DFT results

We ran PBE0 on the N_O–B_Si complex in zircon-type hafnium orthosilicate (remark: B_Si–N_O(+4) has rearranged away from the named sites) and found that its binding energy (positive if they attract) (B_Si(0) + N_O(+4) → B_Si–N_O(+4)) is 4.49 eV.

We ran HSE06 on the (101) facet of tetragonal Ca2MnO4 (dicalcium manganate) [I4/mmm, #139] (O termination above Ca, from the bulk band edges) and found that its electron affinity is 3.4 eV.

We ran r2SCAN on an isolated La solute atom in layered perovskite distrontium iridium tetroxide (remark: it replaces Sr; with a chemical potential of -4.46 eV for the replaced atom) and found that its heat of solution from its element is -6.41 eV.

We ran r2SCAN+rVV10 with HSE06 band edges on the point defect Cl_S in orthorhombic AsS (arsenic(II) sulfide) [Pbcn, #60] (8d (0.13, 0.12, 0.45), at the defect's most favourable chemical potentials) (remark: further charges may be stable) and found that its formation energy with Fermi level in mid gap is 0.67 eV.

We ran r2SCAN on the (101) facet of tetragonal Ti3Ge [I-4, #82] (Ti termination above Ti and Ge) and found that its work function is 3.7 eV.

When the point defect Ni_In in orthorhombic In2TiO5 (indium titanate) [Pnma, #62] (4c position, (x, y, z) = (0.17, 0.25, 0.74), growth chemical potentials minimizing the defect's E_form) is calculated with r2SCAN with HSE06 band edges, the formation energy with Fermi level at valence band top (charge +1) is -0.08 eV, the formation energy with Fermi level at valence band top (charge 0) is 1.33 eV, the formation energy with Fermi level at valence band top (charge -1) is 3.08 eV and the formation energy with Fermi level at valence band top (charge -2) is 7.58 eV.

When the (102) facet of defect chalcopyrite zinc selenogallate (ZnGa2Se3 termination above Se, from the bulk band edges) is calculated with HSE06, the ionization energy is 6.6 eV.

When the (100) facet of tetragonal Sr2GaSbO6 [I4/m, #87] (2 O termination above Sr2GaSbO2) is calculated with r2SCAN, the surface energy is 1.4 J/m².

We ran r2SCAN+rVV10 with HSE06 band edges on the point defect V_S in orthorhombic InAsS3 [Pnma, #62] (4c position, (x, y, z) = (0.32, 0.25, 0.2), growth chemical potentials minimizing the defect's E_form) and found that its formation energy with Fermi level at valence band top (charge +2) is -1.20 eV.

We ran HSE06 on the (100) facet of monoclinic Zn2Si2AsP3 [C2, #5] (a half layer of P termination above ZnSi, from the bulk band edges) and found that its electron affinity is 4.2 eV.

When the W_Hf–Ca_Hf complex in monoclinic hafnium dioxide is calculated with r2SCAN, the metastable transition level above valence band (+1/0) is -0.09 eV.

When N on S's site in Sb8Se3S9 [P-1] (site 2i at 0.48 0.81 0.21, in the growth that favours it most) is calculated with r2SCAN+rVV10 with HSE06 band edges (remark: further charges may be stable), the formation energy with Fermi level at valence band top (charge +3) is 1.64 eV, the formation energy with Fermi level at valence band top (charge +2) is 2.14 eV, the formation energy with Fermi level at valence band top (charge +1) is 2.55 eV and the formation energy with Fermi level at valence band top (charge -1) is 3.09 eV.